Simulation summary

r2SCAN+U run on B₂Cu₃O₆ (P6̄2m) finished: formation energy per atom = -1.55 eV/atom
r²SCAN run on Sr3La2As4 (Pnma) finished: formation energy per atom = -1.48 eV/atom
r²SCAN run on TiFeCoSn (F-43m) finished: formation energy per atom = -0.24 eV/atom
r²SCAN run on Ba3BiSnO4 (P-1) finished: formation energy per atom = -2.18 eV/atom
r2SCAN+rVV10 run on MnNb₃P₄ (Amm2) finished: formation energy per atom = -0.90 eV/atom
r²SCAN run on SrNi2C2 (Pm) finished: formation energy per atom = -0.01 eV/atom
r²SCAN run on GaWN3 (Pmn21) finished: formation energy per atom = -0.25 eV/atom
r2SCAN+rVV10 run on Ba₃PbSe₄ (Pm3̄m) finished: formation energy per atom = -1.94 eV/atom